Simulation summary

According to DFT-LDA, CuFeI4 in Cm, monoclinic (biaxially strained by -4.5% in the (001) plane) has a density of states within about 0.2 eV of the Fermi level of 1.067 states/eV per atom, a spin polarisation near the Fermi level of -32.59 % and a largest spin moment on one atom of 3.184 μB. According to GGA-PBEsol, a 2D form of WSnTe4 has a density of states within about 0.2 eV of the Fermi level of 0.604 states/eV per atom.